The (100) face of potassium sodium iodide K2NaI3 (Immm, No. 71) (9.5 Å thick layer) was studied in r2SCAN, where its calculated min. direct gap equals 4.053 eV.
Within PBEsol, the (010) face of Mn2SbVO6 (P21/c, No. 14) (5.4 Å thick layer) (remark: not the ground state) is found to have an ionisation energy of 5.23 eV.
The (100) face of rubidium barium tantalum oxide RbBa2TaO5 (Immm, No. 71) (8.1 Å thick layer) was studied in HSE12, where its calculated min. direct gap equals 3.800 eV.
the Mn-Fe-Pt-Ni compound MnFe6Pt3Ni4 (P4mm, No. 99) was studied in r2SCAN, where its D(E) averaged from about 0.4 eV below to about 0.4 eV above EF equals 0.671 states/eV per atom, its spin polarisation near the Fermi level equals -55.86 % and its maximum local spin moment equals 3.714 μB.